[WC] Y2AlCo2Ir [C2/m] (remark: doubtful: it includes the strain energy of another functional's geometry): Y₂AlCo₃–Y₂AlIr₃ mixing energy (R3̄m endmembers as reference) = -23.03 meV per atom